Simulation summary

Q: What does HSE06 give for substitutional Mo (MoSi) in diamond cubic silicon (spin magnetic moments of 2 and 1 μB in charge states 0 and -1, respectively)?
A: The offset ΔQ of the potential energy curve minima for charge states 0 and -1 is 0.66 amu^½ Å and the maximum atomic displacement between charge states 0 and -1 is 0.04 Å.

Task: estimate the PBEsol + defect scattering theory result for a N interstitial (N_i) in Al3Hf (I4/mmm, no. 139) (Al3Ti-type structure) (remark: not checked against measurements).
Answer: Δρ0,avg/c in the dilute limit 10.0 μΩ cm per at.%